Crystal & Space group & Functional & Remark & Energy relative to the composition-weighted average of AuAg$_3$ and AuNa$_3$ in their I4/mmm forms [meV per atom] \\
\hline
AgNa$_5$Au$_2$ & P$\bar{4}$m2 & PBEsol & doubtful: the cell and its end members may not have kept one structure & 0.503 \\